Within DD-PBE0 on r2SCAN+rVV10 geometries, NaTaO$_3$ with the perovskite structure ((001) film at +1% biaxial strain, space group P21/m) (remark: not checked against measurements) is found to have a computed band gap of 4.33 eV.
wurtzite AlN with Mg on 16.7% of the cation sites and Ti on 16.7% of the cation sites ((0001) film at -3% biaxial strain, one quasi-random Al32Mg8Ti8N48 cell) was studied in LDA (remark: the same calculation in HSE06 missed its lab check), where its computed band gap (counting any defect levels) equals 1.42 eV.
Within PBEsol, wurtzite-phase Zn$_{0.67}$Mg$_{0.33}$O in which sulfur occupies 4.17% of the anion positions (stress-free, one quasi-random Zn32Mg16O46S2 cell) (remark: the same calculation in HSE06 missed its lab check) is found to have a computed band gap (counting any defect levels) of 1.42 eV.
Al-doped antipolar orthorhombic Pbca HfO$_2$ with 6.25% Al on the cation sites and 1.56% charge-compensating O vacancies on the O sites (clamped to the polar phase's (111) plane at -2% biaxial strain, in its own lowest orientation, one quasi-random Hf30Al2O63 cell) was studied in r2SCAN (remark: not checked against measurements), where its computed band gap (counting any defect levels) equals 4.14 eV.